Simulation summary

* rutile tin(IV) oxide, Cr on the Sn site, ground-state structure at each charge state q: DD-r2SCAN (remark: the spin is unsure; not checked against measurements) relaxation volume (charge +1, Fermi level at the valence band top) -9.6 Å³, relaxation volume (charge +1, Fermi level at the conduction band bottom) -1.0 Å³
* WC (tungsten monocarbide) (No. 187), boron trapped by the tungsten vacancy, B at a site neighboring 2 C: r²SCAN (remark: rough, from a coarse k-mesh) relaxation volume 0.4 Å³
* BN (boron nitride) (No. 216), Fe in an interstitial position, in the lowest-energy configuration along its migration path: HSE (remark: a rival form or path lies close; not checked against measurements) relaxation volume (charge 0) 16.1 Å³
* Al3Zr (zirconium trialuminide) (No. 139), defect pair of C in an interstitial position and a Zr vacancy, tetragonal D0₂₃ phase, Pearson symbol tI16: r²SCAN (remark: another form has nearly the same energy) relaxation volume (200-site supercell) -2.2 Å³, distance from the defect atom to the nearest Al atom 1.96 Å, distance from the C defect atom to the center of the vacant site 1.83 Å, Bader charge of the C defect atom -3.10 e
* ordered Hf0.5Zr0.5O2 (No. 7), defect pair of Sc on the Hf site and Sr on the Hf site, alloy with ordered site occupancies, energetically preferred defect structure taken separately for each charge: r²SCAN (remark: not checked against measurements) relaxation volume (charge -1, Fermi level at the valence band top) 14.1 Å³, relaxation volume (charge -1, Fermi level at the conduction band bottom) 12.0 Å³, slope of the formation energy with tensile biaxial strain in the (001) plane (charge -1, Fermi level at the valence band top) -178 meV/%, slope of the formation energy with tensile strain under uniaxial stress along [100] (charge -1, Fermi level at the valence band top) -68 meV/%
* zircon-type hafnium(IV) silicate, defect pair of F on the O site and P on the Si site, ground-state structure at each charge state q: r²SCAN (remark: the pair may not be bound; not checked against measurements) relaxation volume (charge +2, Fermi level at the valence band top) 1.2 Å³, relaxation volume (charge +2, Fermi level at the conduction band bottom) 9.1 Å³, slope of the formation energy with tensile biaxial strain in the (001) plane (charge +2, Fermi level at the valence band top) -39 meV/%, slope of the formation energy with tensile strain under uniaxial stress along [100] (charge +2, Fermi level at the valence band top, minimum over orientations) -45 meV/%, slope of the formation energy with tensile strain under uniaxial stress along [100] (charge +2, Fermi level at the valence band top, maximum over orientations) 8 meV/%
* AlAs (aluminium arsenide), defect pair of Be on the Al site and Be on the Al site, ground-state structure at each charge state q: DD-r2SCAN (remark: not checked against measurements) relaxation volume (charge -1, Fermi level at the valence band top) -18.9 Å³, relaxation volume (charge -1, Fermi level at the conduction band bottom) -16.0 Å³, slope of the formation energy with tensile biaxial strain in the (001) plane (charge -1, Fermi level at the valence band top, minimum over orientations) 90 meV/%, slope of the formation energy with tensile biaxial strain in the (001) plane (charge -1, Fermi level at the valence band top, maximum over orientations) 109 meV/%, slope of the formation energy with tensile strain under uniaxial stress along [110] (charge -1, Fermi level at the valence band top, minimum over orientations) 33 meV/%, slope of the formation energy with tensile strain under uniaxial stress along [110] (charge -1, Fermi level at the valence band top, maximum over orientations) 72 meV/%
* MgO (magnesium monoxide), defect pair of Ga on the Mg site and a Mg vacancy, ground-state structure at each charge state q: DD-r2SCAN (remark: not checked against measurements) relaxation volume (charge +1, Fermi level at the valence band top) 1.1 Å³, relaxation volume (charge +1, Fermi level at the conduction band bottom) 11.5 Å³
* Si2N2O (disilicon dinitride oxide) (No. 36), defect pair of B on the Si site and B on the Si site, ground-state structure at each charge state q: r²SCAN (remark: not checked against measurements) relaxation volume (charge -1, Fermi level at the valence band top) -16.2 Å³, relaxation volume (charge -1, Fermi level at the conduction band bottom) -26.8 Å³
* 4H-carborundum (No. 186), defect pair of a Si antisite on the C site and O in an interstitial position, ground-state structure at each charge state q: DD-r2SCAN (remark: not checked against measurements) relaxation volume (charge 0) 22.8 Å³, slope of the formation energy with tensile biaxial strain in the (001) plane (charge 0) -659 meV/%, slope of the formation energy with tensile strain under uniaxial stress along [100] (charge 0, minimum over orientations) -326 meV/%, slope of the formation energy with tensile strain under uniaxial stress along [100] (charge 0, maximum over orientations) -179 meV/%
* Al6Re (No. 63), rearranged defect that started as C on the Al site, starting from the Al site at Wyckoff position 8e: r²SCAN (remark: a host atom left its site as it relaxed; another form has nearly the same energy) relaxation volume (224-site supercell) 3.1 Å³, distance from the defect atom to the nearest Al atom 1.90 Å, distance from the C defect atom to the center of the site where it began 1.49 Å
* sapphire (aluminium oxide), defect pair of Cl on the O site and Zr on the Al site, ground-state structure at each charge state q: r²SCAN (remark: the spin is unsure; not checked against measurements) relaxation volume (charge 0) 24.6 Å³
* ZnSe (zinc monoselenide), defect pair of a Se vacancy and H in an interstitial position, ground-state structure at each charge state q: DD-r2SCAN (remark: not checked against measurements) relaxation volume (charge +1, Fermi level at the valence band top) 1.0 Å³, relaxation volume (charge +1, Fermi level at the conduction band bottom) 12.2 Å³, slope of the formation energy with tensile biaxial strain in the (001) plane (charge +1, Fermi level at the valence band top, minimum over orientations) -25 meV/%, slope of the formation energy with tensile biaxial strain in the (001) plane (charge +1, Fermi level at the valence band top, maximum over orientations) 40 meV/%, slope of the formation energy with tensile strain under uniaxial stress along [110] (charge +1, Fermi level at the valence band top, minimum over orientations) -16 meV/%, slope of the formation energy with tensile strain under uniaxial stress along [110] (charge +1, Fermi level at the valence band top, maximum over orientations) 56 meV/%
* Ta4N3 (I4/mmm), F trapped at a vacancy of N, the lowest of the inequivalent N sites, F next to 5 Ta and 4 N: r²SCAN (remark: rough, from a coarse k-mesh) relaxation volume 3.9 Å³
* GaAs (gallium monoarsenide), defect pair of Cu on the Ga site and Si on the Ga site, ground-state structure at each charge state q: HSE relaxation volume (charge -1, Fermi level at the valence band top) -8.5 Å³, relaxation volume (charge -1, Fermi level at the conduction band bottom) -27.2 Å³, slope of the formation energy with tensile biaxial strain in the (001) plane (charge -1, Fermi level at the valence band top, minimum over orientations) 40 meV/%, slope of the formation energy with tensile biaxial strain in the (001) plane (charge -1, Fermi level at the valence band top, maximum over orientations) 46 meV/%, slope of the formation energy with tensile strain under uniaxial stress along [110] (charge -1, Fermi level at the valence band top, minimum over orientations) 20 meV/%, slope of the formation energy with tensile strain under uniaxial stress along [110] (charge -1, Fermi level at the valence band top, maximum over orientations) 22 meV/%
* WSi2 (tungsten silicide) (No. 139), defect pair of B in an interstitial position and a W vacancy, in a hole beside the vacant site: r²SCAN relaxation volume (225-site supercell) 4.4 Å³, distance from the defect atom to the nearest Si atom 1.96 Å, distance from the B defect atom to the center of the vacant site 2.62 Å, Bader charge of the B defect atom -2.46 e